DFT results

ZnCaSr (P4/nmm) was studied in r2SCAN, where its colour parameter L* equals 88, its color coordinate a* equals -4, its b* value equals 19 and its metric chroma C*_ab equals 20.
PtPd2Fe2 (Immm) was studied in r2SCAN, where its colour parameter L* equals 82, its color coordinate a* equals -2, its b* value equals -1 and its metric chroma C*_ab equals 2.